{"compound": "Br4 Cl1 Cs2 I1 Ti1", "space_group": "I4mm", "method": "r2SCAN", "direction-averaged hole mass mh (harmonic mean) [m_0]": 0.906, "highest Γ-point phonon frequency of the simulation cell [1/cm]": 314.5, "mixing enthalpy with respect to I4/mmm Cs₂TiBr₄Cl₂ and I4/mmm Cs₂TiI₂Br₄ [meV/atom]": 4.745}
{"compound": "Cu1 Hf2 Ru1", "space_group": "P4/mmm", "method": "HSE06", "calculated band-gap energy [eV]": 0.0}